DFT results

## polar orthorhombic (Pca21) ZrO₂ with Si on 6.25% of the cation sites, (111) film at +1% biaxial strain, one quasi-random Zr30Si2O64 cell
r2SCAN+rVV10 results
remark: the polar phase is strongly distorted
mean net Bader charge of Si: 3.30 e
mean net Bader charge of Zr: 2.69 e
mean net Bader charge of O: -1.36 e

## Si-substituted Pbca HfO₂ (antipolar orthorhombic), Si/(all cations) = 6.25%, clamped to the polar phase's (001) plane at 0% biaxial strain, in its own lowest orientation, one quasi-random Hf30Si2O64 cell
r2SCAN+rVV10 results
mean net Bader charge of Si: 3.26 e
mean net Bader charge of Hf: 2.73 e
mean net Bader charge of O: -1.38 e